compound; space group; system; observed; functional; remark; result
monoclinic In5GaSb6 (100) surface; No. 5; film thickness 20.5 Å; -; DFT-r2SCAN; -; E_surf 0.5 J/m²
RaPbTeO6; P312; (11-20) surface, 11.0 Å film; -; GAM; doubtful: it includes the strain energy of another functional's geometry; E_surf 0.7 J/m²
orthorhombic HfTiBi; No. 62; neutral point defect V_Bi, supercell of 24 atoms; -; DFT-r2SCAN; -; D(E) averaged from about 0.4 eV below to about 0.4 eV above E_F 0.835 states/eV per atom
orthorhombic SnGe2 (100) surface; No. 74; H-passivated thin film, t = 8.4 Å; -; DFT-r2SCAN; -; "film thickness t between the outermost non-hydrogen atom centers 6.511 Å; minimum interatomic distance excluding H atoms 2.441 Å"
triclinic Rh2Pd13 (100) surface; No. 2; film thickness 9.0 Å; -; DFT-r2SCAN; -; "mean nearest-neighbour distance 2.687 Å; extent of the slab's atomic coordinates along the surface normal 8.534 Å; min. internuclear distance 2.640 Å"
orthorhombic MgB4; No. 62; point defect Li_B (5-fold site), 1 out of 32; -; DFT-HSE06; -; substitution energy E_sub 4.1 eV
orthorhombic Fe7NiB4; No. 38; neutral point defect V_Fe (site 2 of 5), pure-element reservoirs, 36-atom supercell; -; DFT (LDA); doubtful: it includes the strain energy of another functional's geometry; formation enthalpy 2.9 eV
hexagonal Y10In3Te3; No. 189; neutral point defect In_Te, pure-element reservoirs, 32-atom supercell; -; BEEF-vdW; doubtful: it includes the strain energy of another functional's geometry; formation enthalpy 1.4 eV
MgIr4; I4/m; -; -; PET-MAD-S 1.6 (machine-learned potential); -; cell volume per atom 14 Å³ per atom
monoclinic KLa2TaO6; No. 12; -; -; DFT-HSE06; -; "a 12.77 Å; b-axis length 5.790 Å; unit cell dimension c 8.901 Å"
tetragonal Sc2ZrIr9; No. 123; neutral point defect V_Ir (site 1 of 4), pure-element reservoirs, 24-atom supercell; -; PET-OMat-S (machine-learned potential); -; formation enthalpy 2.2 eV
EuCo2P2; I4/mmm; -; -; HISS; -; net magnetic moment μ 1.7 μ_B/atom
trigonal Pd2AuAgSn4; No. 164; neutral point defect C_i, supercell of 32 atoms; -; rev-vdW-DF2; -; D(E) averaged from about 0.4 eV below to about 0.4 eV above E_F 0.388 states/eV per atom
hexagonal YHg3 (0001) surface; No. 194; film thickness 9.7 Å; -; DFT-r2SCAN; doubtful; D(E) averaged from about 0.2 eV below to about 0.2 eV above E_F 0.747 states/eV per atom
monoclinic GaAl3N2P2 (010) surface; No. 8; film thickness 6.9 Å; -; DFT-HSE06; -; valence band maximum below the vacuum level 5.7 eV
tetragonal Al2SiTe; No. 122; point defect Ge_Al, 1 out of 16; -; DFT (LDA); doubtful; "total spin magnetic moment of the cell 0.000 μB; largest local spin magnetic moment μ_spin 0.000 μB"
hexagonal Mg2Ni3In (11-20) surface; No. 194; film thickness 7.6 Å; -; DFT-r2SCAN; -; D(E) averaged from about 0.2 eV below to about 0.2 eV above E_F 0.620 states/eV per atom
monoclinic AlGa3S4I4; No. 8; -; -; HSE06+D3(BJ); -; "hole effective mass (harmonic mean over directions) 0.718 mₑ; G_H 14.15 GPa; VRH-averaged elastic modulus E 34.90 GPa; maximum zone-centre phonon frequency ω_max of the modelled cell 439.9 1/cm; energy of mixing ΔE_mix (reference states: GaSI and AlSI, both in space group Pmn21) 0.507 meV/atom; ν_VRH 0.233"
orthorhombic Pb3O4; No. 55; point defect Ge_Pb (site 2 of 2), 1 out of 12; -; optB88-vdW; doubtful: it includes the strain energy of another functional's geometry; substitution energy E_sub 0.3 eV
monoclinic V2CoNi3; No. 5; -; -; MACE-MPA-0 (machine-learned potential); -; formation energy -0.2 eV per atom
hexagonal Hf5Ge3; No. 193; vanadium at the germanium position, 1 out of 12; -; r2SCAN+SOC; -; D(E) averaged from about 0.4 eV below to about 0.4 eV above E_F 0.544 states/eV per atom
monoclinic AlInGa4Te3S3; No. 8; -; -; r2SCAN+D3(BJ); -; formation energy -0.6 eV per atom
L10 CoNi; -; -; -; MEAM (force field); -; cell volume per atom 11 Å³ per atom
trigonal PuH3; No. 164; point defect Sc_Pu, 1 out of 12; -; DFT-PBEsol; -; "D(E) averaged from about 0.4 eV below to about 0.4 eV above E_F 1.038 states/eV per atom; electron spin polarization in an energy window around E_F 8.95 %; total spin magnetic moment of the cell 4.932 μB; largest local spin magnetic moment μ_spin 3.952 μB"
monoclinic Li2MgZrSe4; No. 10; -; -; DFT-HSE06; -; computed E_g 1.2 eV
orthorhombic SrGa2Al (001) surface; No. 62; film thickness 11.4 Å; -; r2SCAN+SOC; doubtful; D(E) averaged from about 0.2 eV below to about 0.2 eV above E_F 0.371 states/eV per atom
tetragonal VIr; -; point defect Al_V, 1 out of 16; -; SG4; doubtful: it includes the strain energy of another functional's geometry; substitution energy E_sub -0.5 eV
tetragonal AgZnAsO4; No. 82; -; -; DFT-r2SCAN; -; formation energy -1.2 eV per atom
pyrochlore La2Sn2O7; -; point defect Cr_Sn, 1 out of 8; undoped La2Sn2O7 (pyrochlore, Fd-3m): band gap 4.5 eV; DFT-HSE06; -; "computed largest energy gap near the Fermi level 2.681 eV; computed energy separation between the highest filled and lowest empty states 2.681 eV; total spin magnetic moment of the cell 2 μB; largest local spin magnetic moment μ_spin 1.857 μB"
InSb; -; (110)-oriented slab, ~8 Å thick, outermost Sb replaced by N; -; DFT-r2SCAN; -; D(E) averaged from about 0.2 eV below to about 0.2 eV above E_F 0.903 states/eV per atom
monoclinic Mg3Zn2CdSe3Te3; No. 8; -; -; DFT-HSE06; -; computed E_g 2.2 eV
tetragonal In6TeSe2S12; No. 87; -; -; DFT-r2SCAN; -; computed E_g 1.8 eV